DFT results

monoclinic Ti3Nb2Ru5 intermetallic (P2/m)
functional: PET-OMAD-S (machine-learned potential)
remark: without LO-TO splitting
top zone-centre optical mode: 301 1/cm

monoclinic RbZnI3 (rubidium zinc iodide) (C2/m)
functional: DFT-PBEsol
remark: without LO-TO splitting
top zone-centre optical mode: 201 1/cm

Ba2Au5Ga (I4mm)
functional: MACE-MPA-0 (machine-learned potential)
remark: without LO-TO splitting
top zone-centre optical mode: 151 1/cm

tetragonal TaIr intermetallic (I41/amd)
functional: PET-OMat-S (machine-learned potential)
remark: without LO-TO splitting
top zone-centre optical mode: 196 1/cm